First-principles data

[PBE0-D3(BJ) on r²SCAN+rVV10 geometries] amorphous GeSe2, one H2 molecule, at one cell's bottleneck, in a ring of 11 Ge and 11 Se atoms, centred 2.54 Å from the nearest atom of the undisturbed glass, closest contact H to Se 2.60 Å (remark: not checked against measurements; a learned potential made the glass): Ea for permeation (highest transition state on the easiest route through the glass vs. the free gas) = 0.14 eV, diffusion activation energy ED (maximum along the most favourable pathway through the glass, measured from the most stable site) = 0.28 eV